According to DFT (r2SCAN), GaMn2S4 (Fd-3m) has a Mn 3d PDOS at EF (states/eV/Mn atom) of 0.35, a Ga 4s PDOS at EF (states/eV/Ga atom) of 0.019, a Ga 4p PDOS at EF (states/eV/Ga atom) of 0.017 and a S 3p PDOS at EF (states/eV/S atom) of 0.37. According to r2SCAN+rVV10, MnNbTe4 (P2/m) has a Mn 3d PDOS at EF (states/eV/Mn atom) of 0.16, a Nb 4d PDOS at EF (states/eV/Nb atom) of 0.76, a Te 5s PDOS at EF (states/eV/Te atom) of 0.008 and a Te 5p PDOS at EF (states/eV/Te atom) of 0.29. At the DFT (r2SCAN) level, AlGeMg2 (P2_1/m) shows an Al 3p PDOS at EF (states/eV/Al atom) of 0.30, a Ge 4s PDOS at EF (states/eV/Ge atom) of 0.022 and a Ge 4p PDOS at EF (states/eV/Ge atom) of 0.21. At the DFT (r2SCAN) level, Ir4La2Si3Ti (P-4m2) shows a La 5d PDOS at EF (states/eV/La atom) of 0.57, a La 4f PDOS at EF (states/eV/La atom) of 0.085, a Ti 3d PDOS at EF (states/eV/Ti atom) of 0.99, an Ir 5d PDOS at EF (states/eV/Ir atom) of 0.25 and a Si 3p PDOS at EF (states/eV/Si atom) of 0.30. According to DFT (r2SCAN), AlLaMgZn (F-43m) has a La 5d PDOS at EF (states/eV/La atom) of 0.35, a La 4f PDOS at EF (states/eV/La atom) of 0.15, a Zn 3d PDOS at EF (states/eV/Zn atom) of 0.005 and an Al 3p PDOS at EF (states/eV/Al atom) of 0.25. At the DFT (r2SCAN) level, Co4Fe3Ge2 (P-3m1) shows a Fe 3d PDOS at EF (states/eV/Fe atom) of 0.51, a Co 3d PDOS at EF (states/eV/Co atom) of 0.58, a Ge 4s PDOS at EF (states/eV/Ge atom) of 0.039 and a Ge 4p PDOS at EF (states/eV/Ge atom) of 0.22. At the r2SCAN+rVV10 level, K2PdS4V (Fddd) shows a Pd 4d PDOS at EF (states/eV/Pd atom) of 1.28, a V 3d PDOS at EF (states/eV/V atom) of 0.49 and a S 3p PDOS at EF (states/eV/S atom) of 0.61. According to DFT (r2SCAN), Ca3Mg4Rh4 (Immm) has a Ca 3d PDOS at EF (states/eV/Ca atom) of 0.23 and a Rh 4d PDOS at EF (states/eV/Rh atom) of 0.43. According to DFT (r2SCAN), Al14Ti (P4_2/mnm) has a Ti 3d PDOS at EF (states/eV/Ti atom) of 0.90 and an Al 3p PDOS at EF (states/eV/Al atom) of 0.25. At the DFT (r2SCAN) level, Ge2Mn3 (R-3m) shows a Mn 3d PDOS at EF (states/eV/Mn atom) of 0.52, a Ge 4s PDOS at EF (states/eV/Ge atom) of 0.016 and a Ge 4p PDOS at EF (states/eV/Ge atom) of 0.15. At the r2SCAN+rVV10 level, InSbSn (R3m) shows an In 5s PDOS at EF (states/eV/In atom) of 0.085, an In 5p PDOS at EF (states/eV/In atom) of 0.40, a Sn 5s PDOS at EF (states/eV/Sn atom) of 0.077, a Sn 5p PDOS at EF (states/eV/Sn atom) of 0.35, a Sb 5s PDOS at EF (states/eV/Sb atom) of 0.061 and a Sb 5p PDOS at EF (states/eV/Sb atom) of 0.20. At the DFT (r2SCAN) level, VCo3In2 (P4/mmm) shows a V 3d PDOS at EF (states/eV/V atom) of 1.28, a Co 3d PDOS at EF (states/eV/Co atom) of 0.49, an In 5s PDOS at EF (states/eV/In atom) of 0.027 and an In 5p PDOS at EF (states/eV/In atom) of 0.16.